* (100)-oriented Al2Pt5Mg surface (space group I4/mmm, #139), 4.0 Å film: PBEsol work function 4.69 eV
* Hf2TiSe4Te2, neutral Te vacancy (next to 1 Hf and 2 Ti) in a sheet, 27-atom cell: r2SCAN (remark: doubtful) work function 4.90 eV
* (110)-oriented SnNbTiHf surface (space group P4mm, #99), 4.9 Å film: r2SCAN work function 4.55 eV
* (110)-oriented L10 HgPt surface, 4.2 Å film: HSE06 work function 4.89 eV